First-principles data

Compound  Space group  Method  Magnetic moment per atom [μB/atom]
Ni2Pd2Pt  R-3m  r²SCAN  0.00
Sc3FeRu4  P4/mmm  r²SCAN  0.00
W2FeAl2Si4  I4/mmm  r²SCAN  0.00
BaNiO3-type BaZrSe3  -  r²SCAN+rVV10  0.00
Be2SiSe4  I-4  r²SCAN+rVV10  0.00
HgCdTe2  R3m  r²SCAN+rVV10  0.00
Ag2TaSbO6  P21  r²SCAN+rVV10  0.00
RbLa2C6O6N6Cl  P63/m  r²SCAN+rVV10  0.00